Simulation summary

At the DFT (PBEsol) level, Hf₂Ta₂GaSi (space group #5) shows an incompressibility of 175 GPa.

According to PET-MAD-S 1.6 (machine-learned potential), Ta₄NbW₁₁ (space group #115) has an incompressibility of 204 GPa.

According to DFT (PBEsol), LaWN₂ (space group #12) (remark: doubtful: it relaxed to a cell whose proportions differ from the given one's by over 8%) has an incompressibility of 204 GPa.

According to DFT (PBEsol), Y₈As₃Te₄S (space group #166) has an incompressibility of 76 GPa.

At the DFT (PBEsol) level, NbFeIrAl (space group #216) shows an incompressibility of 234 GPa.

At the DFT (PBEsol) level, SrPt₄Ga₂ (space group #136) shows an incompressibility of 160 GPa.

At the DFT (PBEsol) level, Lu₂Si₂O₇ (space group #14) shows an incompressibility of 148 GPa.

According to PET-OMat-S (machine-learned potential), Sn₅Si₃Ge₈ (space group #6) has an incompressibility of 51 GPa.

At the DFT (PBEsol) level, RuFeP₄ (space group #10) shows an incompressibility of 202 GPa.

According to MACE-MPA-0 (machine-learned potential), LiFeN (space group #31) has an incompressibility of 68 GPa.

According to DFT (PBEsol), Co₂NiPt₂ (space group #38) (remark: doubtful: it relaxed to a cell whose proportions differ from the given one's by over 8%) has an incompressibility of 247 GPa.

At the DFT (PBEsol) level, Mn₅BeTe₆ (space group #8) (remark: not the ground state) shows an incompressibility of 37 GPa.

According to DFT (PBEsol), BaAu₃In₃ (space group #59) has an incompressibility of 71 GPa.

At the DFT (PBEsol) level, Ca₂GeTe₃ (space group #71) shows an incompressibility of 44 GPa.

At the DFT (PBEsol) level, Cs₄MgP₂ (space group #166) shows an incompressibility of 13 GPa.

According to EAM (force field), PtNiCu₃ (space group #44) has an incompressibility of 159 GPa.